Computed values

r²SCAN+rVV10 run on CaLa4S5 in I4/m finished: La NQCC (absolute value) = 7.41 MHz, La NQR frequency ν_NQR (highest line) = 1.58 MHz
DFT-r2SCAN run on La8CoGa3 intermetallic in No. 186 finished: magnetic moment = 0.00 Bohr magnetons per atom
DFT-HSE06 run on Ni2SiO4 olivine finished: calculated Eg^dir = 5.16 eV
r²SCAN+U+rVV10 run on sodium lithium manganese bromide (NaLiMn2Br6) in No. 146 finished: ΔEf = -1.42 eV atom⁻¹
DFT-r2SCAN run on vanadium zinc nitride (V3Zn3N) in No. 227 finished: wavelength at the reflectance minimum = 600 nm, R_min at the reflectivity dip = 47 %
DFT-r2SCAN run on Sc2GeS in No. 166 finished: zz component of the Sc electric-field-gradient tensor in its principal axis system = 0.16 ×10²¹ V/m², scandium electric field gradient (EFG) asymmetry parameter = 0.00, Sc NQCC (absolute value) = 0.856 MHz, Sc NQR frequency ν_NQR (highest line) = 0.183 MHz, zz component of the Ge electric-field-gradient tensor in its principal axis system = -2.78 ×10²¹ V/m², germanium electric field gradient (EFG) asymmetry parameter = 0.00
DFT-r2SCAN run on Ca2Ni2Zn in Immm finished: R(450 nm) = 54 %, R(550 nm) = 52 %, R(633 nm) = 53 %, R(650 nm) = 54 %
DFT-r2SCAN run on lanthanum iridium aluminum silicide (La2Ir3AlSi4) in No. 115 finished: zz component of the La electric-field-gradient tensor in its principal axis system = 5.98 ×10²¹ V/m², lanthanum electric field gradient (EFG) asymmetry parameter = 0.59, La NQCC (absolute value) = 29.8 MHz, La NQR frequency ν_NQR (highest line) = 6.15 MHz, zz component of the Al electric-field-gradient tensor in its principal axis system = -1.55 ×10²¹ V/m², aluminum electric field gradient (EFG) asymmetry parameter = 0.00
DFT-r2SCAN run on Y3BO3S3 in No. 2 finished: elastic stiffness C11 = 166 GPa, elastic stiffness C12 = 62.7 GPa, elastic stiffness C13 = 74.8 GPa, elastic stiffness C22 = 178 GPa, elastic stiffness C23 = 70.4 GPa, elastic stiffness C33 = 166 GPa
DFT-r2SCAN run on magnesium iridium zinc germanide (MgIr4Zn2Ge) in No. 123 finished: ΔEf = -0.33 eV atom⁻¹
DFT-HSE06 run on lithium palladium rhodium oxide (LiPdRhO4) in No. 74 finished: calculated Eg^dir = 1.59 eV, calculated band gap including spin-orbit coupling = 1.58 eV
DFT-r2SCAN run on YHf2Zn6 intermetallic in No. 191 finished: ε2^inter(0.5 eV) = 61, ε2^inter(0.75 eV) = 27, ε2^inter(1 eV) = 17, ε2^inter(1.25 eV) = 23, ε2^inter(1.5 eV) = 26, ε2^inter(2 eV) = 14
r²SCAN+U run on CuAt2O6 in No. 4 finished: energy above the convex hull = 0.0 meV atom⁻¹, calculated density = 7.66 g/cc, heat of formation with spin-orbit effects included = -0.412 eV atom⁻¹
DFT-r2SCAN run on Ca3Ag5Ga6 in Immm finished: volume-specific absorption cross-section σ_abs/V of a small sphere in H₂O (400–700 nm) = 18 μm²/μm³, volume-specific absorption cross-section σ_abs/V of a small sphere in H₂O (700–1350 nm) = 3.8 μm²/μm³
DFT-r2SCAN run on CaIrIn2Ga2 intermetallic in No. 51, 193Ir Mössbauer effect finished: Ir Mössbauer isomer shift with respect to iridium metal = -0.15 mm/s
DFT-r2SCAN run on lanthanum magnesium antimonide (La6Mg23Sb) in No. 225 finished: Bader volume averaged over La sites = 29.6 Å^3, Bader volume averaged over Mg sites = 25.0 Å^3, Bader volume averaged over Sb sites = 42.4 Å^3